Computed values

Q: What does revTPSS give for Ag<sub>3</sub>Ni<sub>3</sub>Mo<sub>2</sub> in Pm, #6?
A: The D(E) averaged from about 0.2 eV below to about 0.2 eV above E<sub>F</sub> is 0.825 states/eV per atom.

Task: estimate the DFT-LDA result for SnIn<sub>2</sub>Bi<sub>3</sub>Au<sub>3</sub> in P3m1, #156.
Answer: D(E) averaged from about 0.2 eV below to about 0.2 eV above E<sub>F</sub> 0.375 states/eV per atom